Simulation summary

When La2Pt2Ga (C2/c) is calculated with DFT (r2SCAN), the reflectivity for light of wavelength 450 nm is 42 %, the reflectivity for light of wavelength 550 nm is 51 %, the reflectivity for light of wavelength 633 nm is 60 % and the reflectivity for light of wavelength 650 nm is 60 %.